A Zn atom (bonded to 5 O; 2.74 Å from the defect) at interstitial H (charge +1; as a hydroxyl; nearest metals Ga at 2.3 Å, Zn at 2.5 Å, Zn at 2.5 Å, In at 2.6 Å and Zn at 2.7 Å) in non-crystalline InGaZnO4 was studied in r2SCAN (remark: not checked against measurements; a learned potential made the glass; without the cell's charged background, about 0.2 eV higher per unit of positive charge; with the core hole its sign may differ), where its initial-state Zn 1s binding-energy shift (relative to its element's mean in the defect-free film) equals 0.23 eV and its initial-state Zn 1s binding-energy shift (relative to the same atom without the defect) equals 0.26 eV.
An In atom (neighbours O at 2.11, 2.12, 2.15, 2.21, 2.25 and 2.39 Å; nearest metal Zn at 2.93 Å; 5.15 Å from the defect) at an O vacancy (charge +1; the missing O was bonded to 1 In, 1 Ga and 2 Zn; nearest metals Ga at 1.8 Å, Zn at 2.2 Å, Zn at 2.3 Å, In at 2.5 Å and Zn at 3.5 Å) in amorphous In-Ga-Zn oxide (In:Ga:Zn = 2:1:3) was studied in HSE06 on r2SCAN geometries (remark: not checked against measurements; a learned potential made the glass; this method's Ga and In couplings were 30 to 70% too small in two measured radicals; the isotropic part lacks core polarization; this form is never the stable one in HSE06), where its isotropic ¹¹⁵In hyperfine coupling equals 40.1 MHz, its principal ¹¹⁵In hyperfine value (smallest in size) equals 37.8 MHz, its principal ¹¹⁵In hyperfine value (middle in size) equals 38.4 MHz and its principal ¹¹⁵In hyperfine value (largest in size) equals 44.2 MHz.
Within r2SCAN+rVV10, the reaction nPrCOOH → C4H7O2* + H* (by C-H scission; nPrCOOH = butanoic acid) on clean Cu(111) (0.88 nm² cell) is found to have a Bader charge of the reacting Cu atom at the transition state of 0.13 e, a Bader charge of the reacting C atom at the transition state of -0.09 e and a Bader charge of the reacting H atom at the transition state of -0.12 e.
Bis(ethylcyclopentadienyl)ruthenium adsorbed on a full inhibitor layer of bis(dimethylamino)dimethylsilane (bound by SiMe2(NMe2)2 + H* → SiC4H12N* + C2H7N; 1.7 per nm²) on amorphous HfO2 with 6.7 OH per nm² (1.19 nm² cell) was studied in ωB97M-V//r2SCAN+rVV10 (remark: not checked against measurements; one patch of a glass that a learned potential made), where its molecular adsorption energy (negative if bound) equals -0.93 eV.
A Zn dopant on a Si site in sinoite (Si2N2O) (in its lowest form at each charge) was studied in HSE06 (remark: not checked against measurements), where its relaxation volume (charge -2, Fermi level at the valence band top) equals 14.4 Å³, its relaxation volume (charge -2, Fermi level at the conduction band bottom) equals -4.1 Å³, its slope of the formation energy with tensile biaxial strain in the (001) plane (charge -2, Fermi level at the valence band top) equals -226 meV/% and its slope of the formation energy with tensile strain under uniaxial stress along [100] (charge -2, Fermi level at the valence band top) equals -123 meV/%.
The reaction O-H* + HfCl4 → O-HfCl3* + HCl at a full inhibitor layer of butanethiol (bound by BuSH + OH* → C4H9S* + H2O; 3.0 per nm²), less one molecule per cell, on hydroxylated monoclinic ZrO2(-111), with 4.5 bridging OH per nm² (1.33 nm² cell) was studied in optB88-vdW//r2SCAN+rVV10 (remark: not checked against measurements; from a constrained structure, not a true saddle; the products lie above the transition state), where its transition-state energy (relative to the separated reactants) equals -1.77 eV and its shift of the transition-state energy by the inhibitor (inhibited less uninhibited surface, each at its best site) equals 0.34 eV.
Within RPBE on rescaled r2SCAN geometries, a free-standing 1.09 nm thick (110) film of Ir (space group Fm-3m) (8 atomic layers, with 9.5 N atoms/nm² adsorbed in an ordered layer on the top face, 300 K, current along [1-10]) (remark: not checked against measurements) is found to have a ballistic conductance per width of 20.2 G₀/nm, a ballistic conductance per cross-sectional area of 1.42 ×10¹⁵ S/m², a ratio to the bulk's ballistic conductance per area of 0.715 and a ratio to the bulk's conductivity (at the same constant relaxation time) of 0.469.
The reaction Si-O + HF → Si-F + H-O of one molecule with one Si-O bond in amorphous SiOₓ with x = 1.75 (modelled as Si40O70) (lowest found in a search over such bonds) was studied in PBE0-D3(BJ) on r2SCAN+rVV10 geometries (remark: the same calculation in r2SCAN+rVV10 missed its lab check on reaction energies; the glass is a bond-switching model), where its reaction energy (from the free gas and the empty glass, negative if favourable) equals -0.88 eV.
the reaction MoCpCl* → MoCl* + (Cp)* on Mo(110) was studied in harmonic transition-state theory on optB88-vdW//rev-vdW-DF2 (remark: the same calculation in rev-vdW-DF2 missed its lab check on barriers), where its log10 of the forward rate constant in s⁻¹ (200 °C) equals 8.4, its log10 of the forward rate constant in s⁻¹ (300 °C) equals 9.2, its log10 of the forward rate constant in s⁻¹ (400 °C) equals 9.7 and its log10 of the backward rate constant in s⁻¹ (300 °C, per site at unit coverages) equals 11.7.
(111) cleavage through a layer of interstitial H in Rh (space group Fm-3m) (4.0 H per nm² or 1 per 4 primitive cells of the plane, neutral cell, cut between atomic planes 2.19 Å apart) was studied in r2SCAN, where its rigid separation energy (at a rigid opening of 0.25 Å) equals 0.424 J/m², its rigid separation energy (at a rigid opening of 0.45 Å) equals 1.030 J/m², its rigid separation energy (at a rigid opening of 0.65 Å) equals 1.649 J/m², its rigid separation energy (at a rigid opening of 0.9 Å) equals 2.322 J/m², its rigid separation energy (at a rigid opening of 1.4 Å) equals 3.235 J/m² and its rigid separation energy (at a rigid opening of 2.2 Å) equals 3.852 J/m².
Within PBE0-D3(BJ)/SMD//B3LYP-D4, the aqueous cleavage of the Si-N bond of Si(NH2)2(OH)-NHSiH3 (a cluster model of silicon nitride) by H2O2 (keeping its O-O bond) (3 further explicit waters, etchant at 1 mol/L, associative path) (remark: this method missed its lab check) is found to have a Gibbs energy of the fourth transition state relative to the separated reactants (Si-N breaks, 25 °C) of 35.8 kJ/mol and a Gibbs energy of the product complex relative to the separated reactants (25 °C) of -34.0 kJ/mol.
An In atom (neighbours O at 2.05, 2.14, 2.16 and 2.25 Å; nearest metal In at 3.38 Å; 1.98 Å from the defect) at an O vacancy (charge +1; the missing O was bonded to 2 In and 1 Ga; nearest metals In at 1.9 Å, In at 2.0 Å, Ga at 2.8 Å, In at 3.2 Å and In at 4.0 Å) in amorphous In-Ga-Zn-O (In:Ga:Zn = 4:1:1) was studied in r2SCAN (remark: a learned potential made the glass; it may ionize in a larger cell; this form is never the stable one in HSE06), where its net s spin on the atom (in its PAW sphere) equals 0.050 electrons, its net p spin on the atom (in its PAW sphere) equals 0.044 electrons and its net d spin on the atom (in its PAW sphere) equals 0.007 electrons.
An O atom (bonded to 3 Ga; 2.51 Å from the defect) at an O vacancy holding two H (charge 0; as two H on metals; the missing O was bonded to 3 Ga; nearest metals Ga at 1.6 Å, Ga at 1.8 Å, Ga at 2.7 Å, Ga at 2.8 Å and Ga at 3.4 Å) in non-crystalline Ga2O3 was studied in r2SCAN (remark: such values missed their lab check; a learned potential made the glass), where its quadrupole coupling C_Q of ¹⁷O equals 4.50 MHz and its field-gradient asymmetry η equals 0.65.
A surface Si atom (bonded to 3 Si, and to Cl of the adsorbate; 0.3 Å below the adsorbate-free surface's top heavy atom; one of 2 alike) beside reacted NbCl5 (split into Cl2Nb (on Si) and 3 × Cl (on Si)) on bare Si(100), with buckled dimers (p(2×2)) (coverage 0.85 per nm²) was studied in HSE06 ΔSCF on r2SCAN+rVV10 geometries (remark: its lab check passed, but had no case like this; other products may be lower), where its core-level Si 2p3/2 binding energy (from the vacuum level of the adsorbate-free surface, calibrated to one measured line) equals 105.11 eV and its core-level Si 2p3/2 binding-energy shift (relative to the substrate's own line) equals 0.82 eV.
the gas-phase reaction InH3(AsH3) → InH3 + AsH3 was studied in a collision-limit estimate on ωB97M-V//PBE0-D3(BJ) (remark: not checked against measurements), where its log10 of an upper bound on the high-pressure rate constant in s⁻¹ (200 °C) equals 12.4 and its log10 of an upper bound on the high-pressure rate constant in s⁻¹ (300 °C) equals 12.9.
Within r2SCAN+rVV10, HfO2:(Ca,Mo) in the polar Pca2₁ phase, on 6.25% and 6.25% of cation sites respectively (stress-free, one quasi-random Hf28Ca2Mo2O64 cell, uniform polarization reversal with the polar and spacer layers swapping roles) is found to have a mean travel of the anions relative to the cations of 0.567 Å and an effective charge of an anion over its travel of -1.97 e.